Simulation summary

* AlH2(N(CH3)3)* decomposition to AlH2* and N(CH3)3* over Ru(0001): RPBE//rev-vdW-DF2 activation energy from the adsorbed reactant 1.24 eV
* decomposition of surface-bound CH3CCH to surface-bound CH2CCH and hydrogen adatom on Mo(110): RPBE//rev-vdW-DF2 activation energy from the adsorbed reactant 0.77 eV, energy of the activated complex relative to the reactant in the gas phase -2.32 eV
* decomposition of surface-bound CF3C(O)O to surface-bound CF2C(O)O and fluorine adatom on Rh(211): rev-vdW-DF2 (remark: this method missed its lab check) activation energy from the adsorbed reactant 1.33 eV
* the reaction SiHI3* → SiHI2* + I* on Cu(111): optB88-vdW//rev-vdW-DF2 (remark: the same calculation in rev-vdW-DF2 missed its lab check; it probably has a faster way to split; a reactant or product has no intact minimum) activation energy from the adsorbed reactant 0.03 eV, energy of the activated complex relative to the reactant in the gas phase -0.89 eV
* the reaction HMe-amd* → Me-amd* + H* on Al/Ir-terminated IrAl(110), HMe-amd: N,N'-dimethylacetamidine, Me-amd: N,N'-dimethylacetamidinate: optB88-vdW//rev-vdW-DF2 (remark: the same calculation in rev-vdW-DF2 missed its lab check) activation energy from the adsorbed reactant 0.48 eV, energy of the activated complex relative to the reactant in the gas phase -1.20 eV
* AlH(CH3)2F* → AlH(CH3)2* + F* on the Al-terminated Al3Ti(110) surface: optB88-vdW//rev-vdW-DF2 (remark: the same calculation in rev-vdW-DF2 missed its lab check) activation energy from the adsorbed reactant 0.51 eV
* fragmentation of surface-bound CH3C into surface-bound CH3 and a carbon adatom on the silicon-terminated (011) face of MnP-type RhSi (axes chosen so that b < a < c): rev-vdW-DF2 (remark: this method missed its lab check) activation energy from the adsorbed reactant 1.82 eV
* Ti(NH2)F* dissociation to Ti(NH2)* + F* on the TiN(100) surface exposing both N and Ti: r2SCAN+rVV10//rev-vdW-DF2 (remark: the same calculation in rev-vdW-DF2 missed its lab check) activation energy from the adsorbed reactant 2.05 eV